Simulation summary

Within TASK on r²SCAN geometries, GaAs:Si (F-43m, N_Si = 3.4×10²⁰ cm⁻³, 1.56% of As sites) (periodic charge-neutral doping, pristine r2SCAN lattice constants, SOC not included) (remark: the same calculation in HSE06 missed its lab check) is found to have a theoretical change in the band gap on doping (between the host-like band edges) of -0.027 eV. Within r2SCAN meta-GGA, InGaZnO4 (space group R3m) with 6.25% Nb substitution on the Zn sublattice (7.7×10²⁰ cm⁻³) (host crystal with unmixed Ga and Zn layers at its undoped r2SCAN lattice constants, regularly spaced neutral dopants, without spin-orbit effects) (remark: the same calculation in HSE06 missed its lab check; dopant states pin the Fermi level, so the carrier count is an estimate) is found to have a theoretical change in the band gap on doping (between the host-like band edges) of 0.065 eV. Within HSE06 on r²SCAN geometries, InAs (F-43m) with Bi on 6.25% of the As sites (1.1×10²¹ cm⁻³) (periodic array of neutral dopants, at the undoped r2SCAN+rVV10 lattice, no spin-orbit coupling) (remark: this method missed its lab check) is found to have a theoretical change in the band gap on doping (between the host-like band edges) of -0.075 eV. ZnO (hexagonal, P63mc) with 6.25% Zr occupancy on the Zn site (2.6×10²¹ cm⁻³) (periodic charge-neutral doping, pristine r2SCAN lattice constants, SOC not included) was studied in HSE06 on r²SCAN geometries (remark: this method missed its lab check), where its theoretical change in the band gap on doping (between the host-like band edges) equals -0.527 eV. Within r2SCAN meta-GGA, Zn-substituted GaAs (F-43m, Ga-site dopant fraction 6.25%, dopant concentration 1.4×10²¹ cm⁻³) (periodic charge-neutral doping, pristine r2SCAN lattice constants, SOC not included) (remark: the same calculation in HSE06 missed its lab check) is found to have a theoretical change in the band gap on doping (between the host-like band edges) of 0.001 eV. Within r2SCAN meta-GGA, Ga-substituted Ge (Fd-3m, dopant site fraction 3.12%, dopant density 1.4×10²¹ cm⁻³) (periodically repeated neutral dopants, lattice constants fixed at the undoped r2SCAN values, no SOC, L-point conduction band edge) (remark: the same calculation in HSE06 missed its lab check; the band edge that is followed isn't the host's outermost in this method) is found to have a theoretical change in the band gap on doping (between the host-like band edges) of -0.029 eV. InGaZnO4 (space group R3m) with 6.25% Lu substitution on the Zn sublattice (7.7×10²⁰ cm⁻³) (host crystal with unmixed Ga and Zn layers at its undoped r2SCAN lattice constants, regularly spaced neutral dopants, without spin-orbit effects) was studied in LAK on r²SCAN geometries (remark: the same calculation in HSE06 missed its lab check), where its theoretical change in the band gap on doping (between the host-like band edges) equals 0.079 eV. Within TASK on r²SCAN geometries, SiGe (F-43m) with Sb on 6.25% of the Ge sites (1.5×10²¹ cm⁻³) (ordered alloy, periodic array of neutral dopants, at the undoped r2SCAN lattice, no spin-orbit coupling) (remark: the same calculation in HSE06 missed its lab check) is found to have a theoretical change in the band gap on doping (between the host-like band edges) of -0.057 eV. Within TASK on r²SCAN geometries, InP (F-43m) with S on 3.12% of the P sites (6.1×10²⁰ cm⁻³) (periodic array of neutral dopants, at the undoped r2SCAN+rVV10 lattice, no spin-orbit coupling) (remark: the same calculation in HSE06 missed its lab check) is found to have a theoretical change in the band gap on doping (between the host-like band edges) of -0.070 eV. GaAs (F-43m) with Te on 6.25% of the As sites (1.4×10²¹ cm⁻³) (periodic array of neutral dopants, at the undoped r2SCAN lattice, no spin-orbit coupling) was studied in LAK on r²SCAN geometries (remark: the same calculation in HSE06 missed its lab check), where its theoretical change in the band gap on doping (between the host-like band edges) equals 0.048 eV. Within r²SCAN on r²SCAN+rVV10 geometries, 2H-MoSe2:Re (P63/mmc, [Re] = 3.2×10²⁰ cm⁻³, 2% of Mo sites) (bulk layered material, ordered neutral dopants, lattice constants fixed at pristine r2SCAN+rVV10 values, SOC neglected) (remark: the same calculation in HSE06 missed its lab check) is found to have a theoretical change in the band gap on doping (between the host-like band edges) of -0.013 eV. Within HSE06 on r²SCAN geometries, ZnO (hexagonal, P63mc) with 2.78% Al occupancy on the Zn site (1.2×10²¹ cm⁻³) (periodic charge-neutral doping, pristine r2SCAN lattice constants, SOC not included) (remark: this method missed its lab check) is found to have a theoretical change in the band gap on doping (between the host-like band edges) of -0.127 eV. Within r2SCAN meta-GGA, SiC (polytype 3C, space group F-43m, dopant Ge, Si-site dopant occupancy 3.12%, concentration 1.5×10²¹ cm⁻³) (periodic charge-neutral doping, pristine r2SCAN lattice constants, SOC not included) (remark: the same calculation in HSE06 missed its lab check) is found to have a theoretical change in the band gap on doping (between the host-like band edges) of 0.011 eV. Within r2SCAN meta-GGA, InGaZnO4 (space group R3m) with 4% Hf substitution on the Ga sublattice (4.9×10²⁰ cm⁻³) (host crystal with unmixed Ga and Zn layers at its undoped r2SCAN lattice constants, regularly spaced neutral dopants, without spin-orbit effects) (remark: the same calculation in HSE06 missed its lab check) is found to have a theoretical change in the band gap on doping (between the host-like band edges) of 0.027 eV. Within LAK on r²SCAN geometries, P63mc 4H-SiC with 1.56% substitution of C by Ga (7.6×10²⁰ cm⁻³) (charge-neutral periodic doping, hexagonal site bonded to 4 silicon atoms, cell fixed to the undoped r2SCAN lattice, dopant site symmetry 3m, no spin-orbit interaction) (remark: not checked against measurements; another form is close in energy, and other methods may prefer it) is found to have a theoretical change in the band gap on doping (between the host-like band edges) of 0.114 eV. InGaZnO4 (R3m) with W on 11.1% of the In sites (1.4×10²¹ cm⁻³) (crystal with Ga and Zn in separate layers, periodic array of neutral dopants, at the undoped r2SCAN lattice, site symmetry m, no spin-orbit coupling) was studied in TASK on r²SCAN geometries (remark: the same calculation in HSE06 missed its lab check; dopant states pin the Fermi level, so the carrier count is an estimate), where its theoretical change in the band gap on doping (between the host-like band edges) equals 0.042 eV. Within LAK on r²SCAN geometries, SiGe:Sn (F-43m, N_Sn = 8.7×10²⁰ cm⁻³, 3.7% of Si sites) (ordered alloy phase, periodic dopants in the neutral charge state, undoped r2SCAN lattice vectors, spin-orbit effects omitted) (remark: the same calculation in HSE06 missed its lab check) is found to have a theoretical change in the band gap on doping (between the host-like band edges) of -0.061 eV. Within LAK on r²SCAN geometries, SnO2 (space group P42/mnm) with 2.08% of the Sn atoms replaced by Sb (5.7×10²⁰ cm⁻³) (periodic charge-neutral doping, pristine r2SCAN lattice constants, SOC not included) (remark: the same calculation in HSE06 missed its lab check) is found to have a theoretical change in the band gap on doping (between the host-like band edges) of -0.080 eV. β-Ga2O3 (C2/m) with Sn on 8.33% of the Ga sites (3.2×10²¹ cm⁻³) (periodic array of neutral dopants, site beside 6 O, at the undoped r2SCAN lattice, site symmetry m, no spin-orbit coupling) was studied in TASK on r²SCAN geometries (remark: the same calculation in HSE06 missed its lab check), where its theoretical change in the band gap on doping (between the host-like band edges) equals -0.253 eV. heavily phosphorus-doped Si3Ge (P-4m2, doping concentration 7.5 × 10²⁰ cm⁻³, 2.08% of the Si sublattice) (ordered alloy, periodic array of neutral dopants, site beside 4 Si, at the undoped r2SCAN lattice, site symmetry -42m, no spin-orbit coupling) was studied in HSE06 on r²SCAN geometries (remark: this method missed its lab check; another form is close in energy, and other methods may prefer it), where its theoretical change in the band gap on doping (between the host-like band edges) equals 0.000 eV. Bi-substituted InP (F-43m, P-site dopant fraction 6.25%, dopant concentration 1.2×10²¹ cm⁻³) (periodic dopant array, charge state q = 0, cell fixed to the undoped r2SCAN+rVV10 lattice, no SOC) was studied in TASK on r²SCAN geometries (remark: the same calculation in HSE06 missed its lab check), where its theoretical change in the band gap on doping (between the host-like band edges) equals -0.211 eV. Within r2SCAN meta-GGA, the Ia-3 phase of In2O3 in which tungsten substitutes for 6.25% of the indium atoms (1.9×10²¹ dopants per cm³) (neutral dopant in a periodic supercell, site coordinated by 6 O, undoped r2SCAN lattice parameters, site symmetry 2, without SOC) (remark: the same calculation in HSE06 missed its lab check; another form is close in energy, and other methods may prefer it) is found to have a theoretical change in the band gap on doping (between the host-like band edges) of 0.163 eV. Within r²SCAN on r²SCAN+rVV10 geometries, 2H-MoSe2:Re (P63/mmc, [Re] = 5.0×10²⁰ cm⁻³, 3.12% of Mo sites) (bulk layered material, ordered neutral dopants, lattice constants fixed at pristine r2SCAN+rVV10 values, SOC neglected) (remark: the same calculation in HSE06 missed its lab check) is found to have a theoretical change in the band gap on doping (between the host-like band edges) of -0.021 eV. Within TASK on r²SCAN geometries, In2O3 (Ia-3) with Sc on 3.12% of the In sites (9.5×10²⁰ cm⁻³) (periodic array of neutral dopants, site beside 6 O, at the undoped r2SCAN lattice, site symmetry 2, no spin-orbit coupling) (remark: the same calculation in HSE06 missed its lab check; another form is close in energy, and other methods may prefer it) is found to have a theoretical change in the band gap on doping (between the host-like band edges) of 0.096 eV. β-Ga2O3 (C2/m) with Sn on 2.5% of the Ga sites (9.5×10²⁰ cm⁻³) (periodic array of neutral dopants, site beside 6 O, at the undoped r2SCAN lattice, no spin-orbit coupling) was studied in LAK on r²SCAN geometries (remark: the same calculation in HSE06 missed its lab check), where its theoretical change in the band gap on doping (between the host-like band edges) equals -0.049 eV. Within HSE06 on r²SCAN geometries, InGaZnO4 (R3m) with Si on 25% of the In sites (3.1×10²¹ cm⁻³) (crystal with Ga and Zn in separate layers, periodic array of neutral dopants, at the undoped r2SCAN lattice, no spin-orbit coupling) (remark: this method missed its lab check) is found to have a theoretical change in the band gap on doping (between the host-like band edges) of -0.575 eV. GaAs:Mg (F-43m, N_Mg = 6.9×10²⁰ cm⁻³, 3.12% of Ga sites) (periodic charge-neutral doping, pristine r2SCAN lattice constants, SOC not included) was studied in HSE06 on r²SCAN geometries (remark: this method missed its lab check), where its theoretical change in the band gap on doping (between the host-like band edges) equals -0.005 eV. Si-doped GaN (P63mc, 2.08% of Ga sites substituted, 9.2×10²⁰ cm⁻³) (periodic charge-neutral doping, pristine r2SCAN lattice constants, SOC not included) was studied in HSE06 on r²SCAN geometries (remark: this method missed its lab check), where its theoretical change in the band gap on doping (between the host-like band edges) equals -0.090 eV. Within LAK on r²SCAN+rVV10 geometries, 2H-WSe2:As (P63/mmc, [As] = 5.0×10²⁰ cm⁻³, 1.56% of Se sites) (bulk layered material, ordered neutral dopants, lattice constants fixed at pristine r2SCAN+rVV10 values, SOC neglected) (remark: the same calculation in HSE06 missed its lab check) is found to have a theoretical change in the band gap on doping (between the host-like band edges) of -0.041 eV. Within TASK on r²SCAN geometries, 1.5×10²¹ cm⁻³ In-doped Si3Ge (P-4m2 host, Si-site dopant fraction 4.17%) (ordered alloy, periodic array of neutral dopants, site beside 2 Si and 2 Ge, at the undoped r2SCAN lattice, site symmetry mm2, no spin-orbit coupling) (remark: the same calculation in HSE06 missed its lab check; another form is close in energy, and other methods may prefer it) is found to have a theoretical change in the band gap on doping (between the host-like band edges) of -0.211 eV. InAs (F-43m) with Se on 3.12% of the As sites (5.6×10²⁰ cm⁻³) (periodic array of neutral dopants, at the undoped r2SCAN+rVV10 lattice, no spin-orbit coupling) was studied in TASK on r²SCAN geometries (remark: the same calculation in HSE06 missed its lab check), where its theoretical change in the band gap on doping (between the host-like band edges) equals -0.014 eV. Within r2SCAN meta-GGA, ZnO (hexagonal, P63mc) with 6.25% Si occupancy on the Zn site (2.6×10²¹ cm⁻³) (periodic charge-neutral doping, pristine r2SCAN lattice constants, SOC not included) (remark: the same calculation in HSE06 missed its lab check) is found to have a theoretical change in the band gap on doping (between the host-like band edges) of -0.302 eV.